[DFT (r2SCAN)] InGaZnO4 (amorphous, low density, 4.75 g/cm³), Ga atom (bonded to 5 O; to 4 O without the defect; 3.96 Å from the defect) at an O vacancy (charge +2; the missing O was bonded to 1 In, 1 Ga and 1 Zn; nearest metals Zn at 2.0 Å, In at 2.3 Å, Ga at 2.9 Å, Zn at 3.2 Å and Ga at 3.3 Å) (remark: such values missed their lab check; a learned potential made the glass; the sign means little, as η is near 1): ⁷¹Ga quadrupole coupling constant (C_Q) = -27.5 MHz, EFG asymmetry parameter η = 0.90